Computed values

Q: What does PBEsol on HSE06 geometries give for the Cr_i–Ge_Si pair in Si (charge +1, spin 5/2, about C2v symmetry, nucleus: Si with 4 Si at 2.35 to 2.42 Å and 1 Cr at 2.74 Å, 2.74 Å from the atom with the most spin) (remark: the isotropic part lacks core polarization)?
A: The isotropic ²⁹Si hyperfine coupling a is 1.71 MHz and the axial ²⁹Si hyperfine coupling b (A∥ = a + 2b) is -1.67 MHz.